DFT results

* HfFeCoGa (F-43m, no. 216): revTPSS volume 13 Å³ per atom